Simulation summary

a-InGaZnO4, O atom (bonded to 1 In, 1 Ga and 1 Zn; 3.08 Å from the defect) at an O vacancy holding two H (charge 0; as two H on metals; the missing O was bonded to 2 In, 1 Ga and 1 Zn; nearest metals Ga at 2.1 Å, In at 2.2 Å, Zn at 2.3 Å, In at 2.5 Å and Zn at 3.2 Å) | LAK on r²SCAN geometries (remark: such values missed their lab check; a learned potential made the glass) | ¹⁷O quadrupole coupling constant (C_Q) 5.58 MHz